DFT results

Q: What does r2SCAN meta-GGA give for ErPt3Al5 (space group Pnma)?
A: The absorption of a small sphere in water (400 to 700 nm) is 21 μm²/μm³ and the absorption of a small sphere in water (700 to 1350 nm) is 4.6 μm²/μm³.

Task: estimate the r2SCAN meta-GGA result for MgIr3Ga2 (space group P4/mmm).
Answer: absorption of a small sphere in water (400 to 700 nm) 16 μm²/μm³ and absorption of a small sphere in water (700 to 1350 nm) 8.1 μm²/μm³